DFT results

At the LDA level, a bilayer of BiTeCl (Te-Bi-Cl from the bottom) on BiTeCl (Cl-Bi-Te from the bottom) in AcB CaB stacking (stacking listed bottom to top, anions in uppercase) (remark: not checked against measurements) shows a valence band maximum relative to the vacuum above of -6.398 eV and a conduction band minimum relative to the vacuum above of -5.221 eV.
According to rev-vdW-DF2, a bilayer of ZrSSe (Se-Zr-S from the bottom) on ZrSSe (S-Zr-Se from the bottom) in AbC AbC stacking (stacking listed bottom to top, anions in uppercase) (remark: not checked against measurements) has a valence band maximum relative to the vacuum above of -5.964 eV and a conduction band minimum relative to the vacuum above of -5.383 eV.